{"compound": "TiNbPdZn", "space_group": "P4mm", "system": "(110) surface, 7.9 Å film", "method": "GGA-PBEsol", "near-Fermi-level density of states (DOS, window half-width ≈ 0.2 eV) [states/eV per atom]": 0.807}
{"compound": "NbW", "space_group": "P4/nmm", "system": "(001) surface, 19.4 Å film", "method": "GGA-PBEsol", "near-Fermi-level density of states (DOS, window half-width ≈ 0.2 eV) [states/eV per atom]": 0.987}